pristine (10-10) face of GaN, ordered monolayer of the phosphonic acid C2H7O3P (R-PO(OH)2 → RPO3H* + H*, R = ethyl, H* on a surface anion)
functional: optB88-vdW on rev-vdW-DF2 geometries
remark: this kind of calculation missed its lab check; at one density or more, protons moved, so the layer isn't quite the equation's product
most favourable monolayer density in terms of energy per molecule (of 2.43, 3.04 and 4.06): 3.04 molecules/nm²

bare Pt(111), ordered monolayer of the phosphonic acid C11H25O3P (R-PO(OH)2 → RPO3H* + ½ H2, R = undecyl)
functional: BEEF-vdW on rev-vdW-DF2 geometries
remark: this kind of calculation missed its lab check; at one density or more, includes a rearrangement of the surface
most favourable monolayer density in terms of energy per molecule (of 3.75, 4.28 and 5): 4.28 molecules/nm²

bare (100)-oriented copper surface, ordered monolayer of the phosphonic acid C6H2F5O3P (R-PO(OH)2 → RPO3H* + ½ H2, R = pentafluorophenyl)
functional: rev-vdW-DF2
remark: this kind of calculation missed its lab check
most favourable monolayer density in terms of energy per molecule (of 2.63, 3.16 and 3.94): 3.94 molecules/nm²

bare Ir(111), ordered monolayer of the thiol C6H6S (R-SH → RS* + ½ H2, R = phenyl)
functional: BEEF-vdW on rev-vdW-DF2 geometries
remark: this kind of calculation missed its lab check
most favourable monolayer density in terms of energy per molecule (of 3.93, 4.49 and 5.24): 3.93 molecules/nm²

pristine (110) face of RuAl, ordered monolayer of the phosphonic acid C18H39O3P (R-PO(OH)2 → RPO3H* + ½ H2, R = octadecyl)
functional: rev-vdW-DF2
remark: this kind of calculation missed its lab check; r2SCAN+rVV10's magnetism here may be an artefact
surface coverage giving the lowest energy per molecule, out of 3.19 and 3.99: 3.19 molecules/nm²

pristine (10-10) face of AlN, ordered monolayer of the phosphonic acid C6H7O3P (R-PO(OH)2 → RPO3H* + H*, R = phenyl, H* on a surface anion)
functional: rev-vdW-DF2
remark: this kind of calculation missed its lab check; at one density or more, protons moved, so the layer isn't quite the equation's product; at one density or more, the molecules pull a cation off the surface, and may etch it
most favourable monolayer density in terms of energy per molecule (of 2.59, 3.24 and 4.32): 3.24 molecules/nm²

bare (111)-oriented aluminum surface, ordered monolayer of the alkyne C6H10 (R-C≡CH → RCC* + ½ H2, R = butyl)
functional: BEEF-vdW on rev-vdW-DF2 geometries
remark: this kind of calculation missed its lab check
most favourable monolayer density in terms of energy per molecule (of 3.63, 4.15 and 4.84): 3.63 molecules/nm²

bare (111)-oriented gold surface, ordered monolayer of the thiol C6H5F9S (R-SH → RS* + ½ H2, R = 1H,1H,2H,2H-perfluorohexyl)
functional: optB88-vdW on rev-vdW-DF2 geometries
remark: this kind of calculation missed its lab check; without the metal adatoms that real thiolates bind; without the herringbone reconstruction
most favourable monolayer density in terms of energy per molecule (of 2.29, 2.75 and 3.43): 2.29 molecules/nm²

hydroxylated α-Al₂O₃(0001) surface with 15.3 bridging OH groups per nm², ordered monolayer of the aminosilane C10H12F5NSi (O-H* + R-SiMe2(NMe2) → O-SiMe2R* + HNMe2, R = pentafluorophenyl)
functional: BEEF-vdW on rev-vdW-DF2 geometries
remark: this kind of calculation missed its lab check; at one density or more, includes a rearrangement of the surface
most favourable monolayer density in terms of energy per molecule (of 2.04, 2.56 and 3.41): 2.04 molecules/nm²

unpassivated (10-10) face of wurtzite ZnO, ordered monolayer of the carboxylic acid C13H26O2 (R-COOH → RCOO* + H*, R = dodecyl, H* on a surface anion)
functional: rev-vdW-DF2
remark: this kind of calculation missed its lab check
most favourable monolayer density in terms of energy per molecule (of 2.98, 3.98 and 4.47): 2.98 molecules/nm²

bare (111)-oriented nickel surface, ordered monolayer of the carboxylic acid C13H23F3O2 (R-COOH → RCOO* + ½ H2, R = 12,12,12-trifluorododecyl)
functional: rev-vdW-DF2
remark: this kind of calculation missed its lab check
most favourable monolayer density in terms of energy per molecule (of 3.21, 3.85 and 4.81): 3.21 molecules/nm²

bare (110)-oriented tungsten surface, ordered monolayer of the carboxylic acid C7H5F9O2 (R-COOH → RCOO* + ½ H2, R = 1H,1H,2H,2H-perfluorohexyl)
functional: r2SCAN+rVV10 on rev-vdW-DF2 geometries
remark: this kind of calculation missed its lab check; at one density or more, a carboxylate has bent over, and binds through its carbon too
most favourable monolayer density in terms of energy per molecule (of 2.36, 2.83 and 3.54): 2.36 molecules/nm²